Crystal; Space group; Case; lab value; Functional; Remark; Result
Zn₃Ga₂Se₆; R3, No. 146; -; -; hybrid DFT (HSE06); -; computed E_g 2.23 eV
krautite (MnHAsO₄·H₂O); -; -; MnHAsO4(H2O) (krautite, P21/c): density 3.274 g/cm³ (calculated from X-ray cell); r2SCAN+U+rVV10; -; "volumetric mass density 3.36 g/cm3; energy relative to competing phases 5 meV atom⁻¹"
Cu₂CdGeTe₃S; Cm, No. 8; -; -; the study of doping limits (r2SCAN+rVV10, against HSE06's band edges); -; "CBM energy minus n-type Fermi-level pinning energy 0.315 eV; p-type doping limit relative to the valence band maximum -0.14 eV"
ScSn2; I41/amd; -; -; DFT (r2SCAN); -; volume 23.5 Å³ per atom
VO₂(B); -; (40-1) slab; -; r2SCAN+U+rVV10; -; surface energy 1.01 J m⁻²
YNiP; P6₃/mmc, No. 194; (11-28) slab, non-spin-polarized; -; DFT (r2SCAN); -; surface energy 1.56 J m⁻²
Ti₃W₂MoB₄; Amm2, No. 38; -; -; DFT (r2SCAN); -; "shear modulus 204 GPa; Young's modulus of elasticity 487 GPa"
CoNb₄S₈; P6₃/mmc, No. 194; (0001) slab; -; DFT (r2SCAN); -; "H adsorption energy (r2SCAN) 0.07 eV; OH adsorption energy using the regularized-restored SCAN (r²SCAN) functional -0.329 eV; atomic hydrogen adsorption energy minus OH adsorption energy from the r²SCAN meta-GGA 0.40 eV"
BaMg₁₀Al₂; Fmmm, No. 69; (100) slab; -; DFT (r2SCAN); -; surface energy 0.76 J m⁻²
MgGa2SnN4; Pmn21; -; -; hybrid DFT (HSE06); -; "computed direct band gap 2.60 eV; computed band gap including spin-orbit coupling 2.60 eV"
ordered Ta₀.₂₅Nb₀.₇₅Te₂; P-6m2, No. 187; -; -; r2SCAN+rVV10; the magnetic order is undecided; "largest atomic magnetic moment 0.59 μB; magnetic polarization J 0.00 T; modulus of the electron spin polarization P(E_F) 5 %; FM stabilisation energy against the most favourable competing order 0.0 meV per magnetic atom"
Mg₈Al; I4/mmm, No. 139; (411) slab; -; r2SCAN+rVV10; -; work function φ 3.68 eV
Tb₃NbO₇; C222₁, No. 20; (011) slab; -; DFT (r2SCAN); 4f levels left out; "electron affinity E_ea calculated with a semilocal XC functional 3.11 eV; semilocal ionization energy 6.40 eV"
LiCu₂SbS₄; I-42m, No. 121; -; -; DFT (r2SCAN); -; magnetic moment per atom 0.00 μB/atom
Sc₆O; P-31m, No. 162; (2-1-11) slab; -; r2SCAN+rVV10; -; work function φ 3.34 eV
Mg₃WO₆; R-3, No. 148; -; -; a search for hops corrected in HSE06 (with a learned potential, which alone relaxed some or all structures); -; HSE06 migration barrier of interstitial Cu along the lowest-energy path 0.624 eV
Ag3Sn2Te4; C2/c; -; -; r2SCAN+rVV10; -; volume 27.8 Å³ per atom
Ba₂Co₃O₈; R-3m, No. 166; -; -; DFT (r2SCAN); -; "largest atomic magnetic moment 0.76 μB; magnetic polarization J 0.00 T; FM stabilisation energy against the most favourable competing order -1 meV per magnetic atom"
Lu₂O₃; Pnma, No. 62; -; -; an estimate of Ce³⁺'s light (r2SCAN+U ΔSCF and a learned potential's force constants, scaled to measurement); in a strongly distorted host; estimated photon energy of 5d → 4f emission from trivalent cerium 2.12 eV
CuInTeS; I2₁2₁2₁, No. 24; -; -; r2SCAN+rVV10; -; "volumetric mass density 5.58 g/cm3; energy relative to competing phases 47 meV atom⁻¹; cohesion energy 3.53 eV/atom"
MgZr₂N; R-3m, No. 166; -; -; DFT (r2SCAN); -; "crystal elongation from the Wulff construction 1; flatness of the crystal's equilibrium form 1.15; area-averaged γ of the equilibrium crystal shape (ECS) 1.454 J m⁻²; E_form (5 nm NP) -0.759 eV/atom; equilibrium crystal shape (ECS) sphericity Ψ 0.92"
Na₂AgSb; Cmcm, No. 63; -; -; DFT (r2SCAN); -; "volumetric mass density 4.37 g/cm3; energy relative to competing phases -35 meV atom⁻¹; cohesion energy 2.34 eV/atom"
ordered CdSe₀.₂₅S₀.₇₅; Pmn2₁, No. 31; -; -; DFT (r2SCAN); -; electron effective mass m* 0.16 m_e
B19′ ZrCu martensite; -; (001) slab; -; RPBE; relaxed again into space group Cmcm; "adsorption energy of atomic hydrogen at the GGA-RPBE level -0.65 eV; OH adsorption energy (RPBE) -1.883 eV; RPBE-calculated ΔE_ads(H) − ΔE_ads(OH) 1.23 eV"
double perovskite Ba₂InNbO₆; -; element: O; -; DFT (r2SCAN); -; surface V_O formation energy 3.00 eV
Ba₄HfTi₃O₁₂; I4mm, No. 107; -; -; hybrid DFT (HSE06); -; magnetic moment per atom 0.00 μB/atom
Ba₃MoO₆; R-3, No. 148; -; -; hybrid DFT (HSE06); -; computed E_g 3.78 eV
TiTaC₂; P4/mmm, No. 123; isolated As solute atom; -; DFT (r2SCAN); -; "C-site substitutional solution enthalpy of As 1.95 eV; C-site substitutional solution enthalpy of As at solute saturation 2.76 eV; ΔV per As-for-C substitution 12.5 Å3"
ordered Ba₀.₅Sr₀.₅O; R-3m, No. 166; -; -; hybrid DFT (HSE06); -; computed direct band gap 4.00 eV
CsNdCdTe₃; Cmcm, No. 63; -; -; r2SCAN+rVV10; -; "shear modulus 13 GPa; Young's modulus of elasticity 32 GPa"
Sr₁₅Cu₈Ir₈VO₄₈; P1, No. 1; -; -; r2SCAN+U; the magnetic order is undecided; "largest atomic magnetic moment 1.12 μB; magnetic polarization J 0.04 T; FM stabilisation energy against the most favourable competing order -19 meV per magnetic atom"
Cs₁₂RhIr₃F₂₈; Immm, No. 71; (11-1) slab; -; DFT (r2SCAN); -; surface energy 0.16 J m⁻²